Simulation summary

crystal; space group; system; theory; remark; result
Te4O9; R-3; Pt substituting for Te (6-fold site), 1 in 8; LDA; -; "computed maximum bandgap in the neighbourhood of the Fermi energy 1.865 eV; computed energy gap between occupied and unoccupied states 0.000 eV"
Mn3SiC; I4/mcm; -; MACE-MPA-0 (machine-learned potential); -; enthalpy of formation -0.28 eV/atom
Nowotny–Juza AsLiZn; -; (110) slab, slab thickness = 4.2 Å; PET-OMAD-S (machine-learned potential); -; specific surface energy 0.52 J m-2
Fe3GeSn2; P6/mmm; As(Ge), site fraction 1/6; GGA-PBEsol; not the ground state; "electronic DOS in a window of about ±0.4 eV centered on the Fermi energy 0.922 states/eV per atom; degree of spin polarisation around E_F -41.83 %; total magnetic moment per cell 27.73 μB; max. atomic spin moment m_s 1.617 μB"
CsReCl6; R-3; -; GGA-PBEsol; -; enthalpy of formation -1.07 eV/atom
La2ZrScBiSb; Imm2; -; r²SCAN; -; "density 7.035 g/cm3; mean nearest-neighbour distance 3.154 Å; mean nearest-neighbour (NN) distance of scandium for a coordination number of 12 3.344 Å; mean nearest-neighbour (NN) distance of zirconium for a coordination number of 12 3.346 Å"
CoGe4La2Pt3; C222; Pd(Pt) (4-fold site), site fraction 1/9; HSE; doubtful: it includes the strain energy of another functional's geometry; substitution energy E_sub 0.29 eV
I6Mg2Mn; -; V(Mn)^0 in a sheet, 36-site supercell; vdW-DF-C09; -; vacuum work function 6.05 eV
Br12NiSc7; R-3; -; r²SCAN0; doubtful; computed maximum bandgap in the neighbourhood of the Fermi energy 2.148 eV
AsGa2Sb; Pmn2_1; -; SevenNet-l3i5+D3(BJ) (machine-learned potential); -; volume 25.5 Å^3/atom
MnFeBr4; R-3m; Te substituting for Br (next to 3 Mn), 1 in 16; r²SCAN+rVV10; -; "unit cell dimension a 3.773 Å; length of lattice vector c 37.96 Å; avg. dopant–NN distance (3 neighbors) 2.734 Å; relative change in volume per atom 1.534 %"
AlCa2O6Ta; P2_1/c; (010) slab, slab thickness = 8.1 Å; HSE; -; "mean nearest-neighbour distance 1.949 Å; distance between the top and bottom atomic planes of the slab 7.369 Å; shortest interatomic contact 1.752 Å"